La2Pd4As3P (space group Amm2) by SevenNet-0 (machine-learned potential) → formation energy per atom -0.95 eV per atom
HfNbO4 (space group P21/c) by PBE → formation energy per atom -2.95 eV per atom